Simulation summary

Task: estimate the r²SCAN+rVV10 result for the TaB(001) (Cmcm)/Zr₂InN(0001) (P6₃/mmc) interface.
Answer: work of separation 4.19 J m-2, shortest interatomic distance across the interface 2.45 Å and Φ(TaB) − Φ(Zr₂InN) -0.92 eV

Q: What does r²SCAN+rVV10 give for the AlInAs₂(112) (P-4m2) [zincblende (110)]/Zn₂SnO₄(010) (Imma) [spinel (110)] interface?
A: The work of separation is 2.11 J m-2, the shortest interatomic distance across the interface is 1.78 Å and the potential step due to the interface dipole is 0.53 eV.

Task: estimate the r²SCAN+rVV10 result for Pm-3m SrHg(110) on P21/m TiS3(001) (remark: this method failed a lab check: work of separation).
Answer: work of separation 1.35 J m-2

Q: What does r²SCAN+rVV10 give for Fddd TiSi2(111) on P42/mnm MgSb2O6(100) (remark: this method failed a lab check: work of separation)?
A: The work of separation is 2.49 J m-2.